At the derived from HSE06, and from the study of self-trapping (r2SCAN, with the carrier's self-interaction removed), with any spin-orbit correction level, Mg2WO5 (space group Cmcm) shows a calculated self-trapped electron level above the VBM (any SOC correction included in the gap) of 2.79 eV.

According to derived from HSE06, and from the study of self-trapping (r2SCAN, with the carrier's self-interaction removed), with any spin-orbit correction, ferroelectric LN has a calculated self-trapped electron level above the VBM (any SOC correction included in the gap) of 4.00 eV.

According to derived from HSE06, and from the study of self-trapping (r2SCAN, with the carrier's self-interaction removed), with any spin-orbit correction, scheelite-type hafnium orthosilicate has a calculated self-trapped electron level above the VBM (any SOC correction included in the gap) of 5.09 eV.

According to derived from HSE06, and from the study of self-trapping (r2SCAN, with the carrier's self-interaction removed), with any spin-orbit correction, LBO (LBO) has a calculated self-trapped electron level above the VBM (any SOC correction included in the gap) of 4.27 eV.

At the derived from HSE06, and from the study of self-trapping (r2SCAN, with the carrier's self-interaction removed), with any spin-orbit correction level, tantalum orthoborate (space group I41/amd) shows a calculated self-trapped electron level above the VBM (any SOC correction included in the gap) of 4.38 eV.

At the derived from HSE06, and from the study of self-trapping (r2SCAN, with the carrier's self-interaction removed), with any spin-orbit correction level, Ba3Si6O12N2 (space group P-3) shows a calculated self-trapped electron level above the VBM (any SOC correction included in the gap) of 3.68 eV.

According to derived from HSE06, and from the study of self-trapping (r2SCAN, with the carrier's self-interaction removed), with any spin-orbit correction, Ba2SrSeO6 (space group Fm-3m) has a calculated self-trapped electron level above the VBM (any SOC correction included in the gap) of 2.21 eV.

According to derived from HSE06, and from the study of self-trapping (r2SCAN, with the carrier's self-interaction removed), with any spin-orbit correction, MgSiTeO6 (space group P-31c) has a calculated self-trapped electron level above the VBM (any SOC correction included in the gap) of 3.17 eV.